{"formula": "hydroxylated α-cristobalite SiO₂(101) (single silanols, 4.9 OH/nm²)", "case": "band of the O-H stretch of weakly hydrogen-bonded OH bonded to Si (2 modes per cell) at the reacting site after the step O-H* + Si(nPr)Cl3 → O-Si(nPr)Cl2* + HCl, cell area 1.6 nm²", "xc": "r²SCAN+rVV10", "remark": "not checked against measurements; the product may have lower forms", "infrared intensity (per cell, field normal to the surface) [km/mol]": 130}
{"formula": "H-covered Si(001)-2×1", "case": "band of the bend of H bonded to two Si (the lower in wavenumber of 2 such; one mode per cell) at the reacting site after the step H* + H* → H2(g) (with both atoms from the first of two neighbouring top atoms that aren't dimerised (SiH-H and SiH-H); each site atom also has an outer H), 2.4 nm² cell", "xc": "rev-vdW-DF2", "remark": "not checked against measurements; the product may have lower forms", "infrared intensity (per cell, field normal to the surface) [km/mol]": 0.0}
{"formula": "hydroxylated monoclinic HfO2(-111), with 2.3 terminal OH, 2.3 bridging OH and 2.3 H2O per nm²", "case": "band of the bend of OH bonded to two Hf (mixed with the wag of OH2 bonded to Hf; bend of OH bonded to Hf; the lower in wavenumber of 2 such; 5 modes per cell), 1.3 nm² cell", "xc": "DFT-PBEsol", "remark": "not checked against measurements; rough, from few k-points", "infrared intensity (per cell, summed over both in-plane directions) [km/mol]": 530}
{"formula": "(0001)-oriented β-Si₃N₄ with 6.0 NH₂ and 6.0 NH surface species per nm²", "case": "band of the antisymmetric N-H stretch of weakly hydrogen-bonded NH2 bonded to Si (2 modes per cell) at the reacting site before the step N-H* + SiMe3Cl → N-SiMe3* + HCl, cell area 1.5 nm²", "xc": "r²SCAN+rVV10", "remark": "not checked against measurements", "infrared intensity (per cell, field normal to the surface) [km/mol]": 7.4}
{"formula": "hydroxyl-covered (0001) face of alpha-Al₂O₃ with 15.3 bridged OH groups/nm²", "case": "band of the bend of OH bonded to two Al and Hf (the lower in wavenumber of 2 such; 2 modes per cell) at the reacting site after the step O-HfCl3* + H2O → O-HfCl2(OH)* + HCl (earlier: HfCl4 binds at O-H and loses Cl as HCl), cell area 1.4 nm²", "xc": "r²SCAN+rVV10", "remark": "not checked against measurements; the product may have lower forms; less sure, as it couples to atoms that were held", "infrared intensity (per cell, field normal to the surface) [km/mol]": 9.1}
{"formula": "Ge(110), with one H on each top Ge atom", "case": "band of the Ge-H stretch of GeH bonded to three Ge (12 modes per cell), 1.4 nm² cell", "xc": "rev-vdW-DF2", "remark": "not checked against measurements", "infrared intensity (per cell, field normal to the surface) [km/mol]": 180}